## CoPtNi2Si4 in Pm, +1% biaxial strain in the (001) plane
GFN1-xTB (tight binding) results
remark: doubtful: it relaxed to a cell whose proportions differ from the given one's by over 8%
mean atomic volume: 14.1 A^3/atom

## ScBN₂ in Cm, #8
PBE+D3(BJ) results
mean radius of the first coordination shell around the scandium site: 2.159 angstrom

## PbCaZr2O6 in P4/mmm
optB88-vdW results
remark: doubtful
directionally averaged hole effective mass (harmonic mean): 1.886 m₀

## PbSi₃CGe₃ in R3m, #160
DFT-PBEsol results
mean atomic volume: 20.0 A^3/atom

## Sc₂Se₂Te, nanosheet, +1.2% biaxial strain in its plane
HSEsol results
conduction band minimum below the vacuum level: 4.46 eV

## In2NAs in P3m1, +1.5% biaxial strain in the (0001) plane, other dimensions held
DFT-PBE results
density of electronic states g(E) within roughly 0.4 eV on either side of the Fermi level: 0.151 states/eV per atom
strain energy per atom: 3.902 meV/atom
mean in-plane stress σ∥ (positive = tensile): 2.039 GPa

## CsPt₂S₃ in R3̄m, #166
DFT-PBEsol results
mean atomic volume: 25.3 A^3/atom

## BaSrZr2O6 in Amm2
HSE06@PBE results
calculated minimum direct band gap: 5.419 eV

## PbC₃ in P4̄m2, #115
rev-vdW-DF2 results
heat of formation: 1.64 eV atom⁻¹

## Ni₂CuAl₃ in P4mm, #99, +2.4% uniaxial strain along [001], other dimensions held
DFT-PBE results
density of electronic states g(E) within roughly 0.2 eV on either side of the Fermi level: 0.351 states/eV per atom

## ordered Ge₀.₂₅Si₀.₇₅ in P3m1, #156, +2.4% biaxial strain in the (0001) plane
PW91 results
strain energy per atom: 14.89 meV/atom
mean in-plane stress σ∥ (positive = tensile): 4.489 GPa

## ScAlO₃ in I4/mcm, #140
DFT-PBEsol results
heat of formation: -3.28 eV atom⁻¹

## Ni₃CoB₄ in Pm, #6
DFT (r2SCAN) results
calculated bandgap energy: 0.00 eV

## ZrSnS₄, nanosheet, -0.5% biaxial strain in its plane
DFT (LDA) results
strain energy per atom: 0.533 meV/atom
average in-plane stress (tensile positive): -0.457 N/m

## GeZn₂O₃ in P3m1, #156
DFT-PBE results
directionally averaged hole effective mass (harmonic mean): 1.985 m₀

## chalcopyrite AgGaSe2 in I-42d
DFT-PBE results
bulk modulus K: 51 GPa
lab value: bulk modulus = 65 GPa (chalcopyrite)